First-principles data

compound	case	theory	remark	ΔEB(Ga 1s, initial state) with respect to the pristine-film Ga average [eV]	initial-state Ga 1s core-level shift (CLS) from the same atom's binding energy in the pristine structure [eV]
amorphous Ga-Zn mixed oxide with a molar Ga-to-Zn ratio of 5:1	Ga atom (bonded to 4 O; 2.81 Å from the defect) at an O vacancy with one H 2.8 Å away (charge -1; as H on metal; the missing O was bonded to 3 Ga; the metals nearest to the vacant site are Ga at 1.5 Å, Ga at 1.6 Å, Ga at 2.3 Å, Ga at 2.9 Å and Ga at 3.1 Å)	DFT (r2SCAN)	not checked against measurements; a learned potential made the glass; metals trap two of the electrons; without the cell's charged background, about 0.2 eV higher per unit of positive charge; with the core hole its sign may differ	-0.28	-0.04
amorphous Ga-Zn mixed oxide with a molar Ga-to-Zn ratio of 1:1	Ga atom (bonded to 4 O; 2.89 Å from the defect) at an O vacancy (charge +2; the missing O was bonded to 2 Ga and 1 Zn; nearest metals Zn at 2.5 Å, Ga at 2.9 Å, Ga at 2.9 Å, Zn at 2.9 Å and Ga at 3.1 Å)	DFT (r2SCAN)	not checked against measurements; a learned potential made the glass; includes a lasting rearrangement of the glass; without the cell's charged background, about 0.2 eV higher per unit of positive charge; with the core hole its sign may differ	0.20	0.06